Calculated properties

Calculations on subsurface interstitial H under the Mo(100) surface (the most weakly bound atom of an adsorbed layer of 10.1 H atoms/nm² (8 per cell), with the others left on the surface, most stable site up to 2.15 Å deep) with r2SCAN+rVV10 on rescaled rev-vdW-DF2 geometries (remark: the same calculation in rev-vdW-DF2 missed its lab check on pure metals) yield an energy relative to H on the surface of 0.88 eV.
Calculations on subsurface interstitial H under the Ru(10-11) surface (1.5 H atoms/nm², most stable site 2.15 to 4.3 Å deep) with BEEF-vdW on rescaled rev-vdW-DF2 geometries (remark: the same calculation in rev-vdW-DF2 missed its lab check on pure metals) yield an energy relative to H on the surface of 0.90 eV.